| compound | symmetry | system | functional | N(E) within ~0.4 eV of EF [states/eV per atom] |
|---|---|---|---|---|
| La2Ag4ZnGa3 | P-4m2, no. 115 | neutral vacant La site, supercell size: 30 atoms | DFT-r2SCAN | 0.578 |
| ScTe | P4/nmm | neutral Te vacancy, 32-atom cell | DFT-HSE06 | 0.500 |